When rhombohedral Ba$_2$LaTaO$_6$ (R-3, no. 148) (biaxially strained by -3% in the (0001) plane, cell otherwise fixed) is calculated with GGA-PBEsol, the lowest zone-centre optic mode frequency (negative when imaginary) is -65.59 cm^-1, the mean high-frequency relative permittivity is 4.783, the direction-averaged n(0) is 2.187 and the linear birefringence (e-ray index minus o-ray index) is -0.035. When tetragonal ZrTi$_2$GeO$_8$ (I-4, no. 82) is calculated with HSE, the lowest zone-centre optic mode frequency (negative when imaginary) is 137.8 cm^-1.